B2Co3Pa (P6/mmm) by r2SCAN -> formation energy -0.43 eV per atom
HoInTe2 (R-3m) by r2SCAN+rVV10 -> formation energy -1.13 eV per atom